First-principles data

compound & space group & system & theory & remark & Te 3d binding energy minus that of tellurium substituting for silicon in charge state +2 [eV] & final-state contribution to the Te 3d core-level shift relative to Te on the Si site in charge state +2 [eV] \\
\hline
diamond cubic Si & Fd-3m & S on Si's site next to Te on Si's site, charge 0, atom: Te with 3 Si at 2.57 Å and 1 S at 3.21 Å, part of the defect & r2SCAN ΔSCF & such values missed their lab check, which had only other elements; one k-point can split like atoms by about 0.3 eV; less sure, as charge may have moved towards the hole & -1.67 & -0.03 \\